DFT results

- trigonal GaAl2N3 [P3m1], point defect Cd_Ga, 1/4 substitution: PBEsol0 (remark: doubtful) total spin magnetic moment of the cell 1 Bohr magnetons
- monoclinic BiSbSe3 [Cc]: HSE06@PBE calculated E_g (direct) 1.158 eV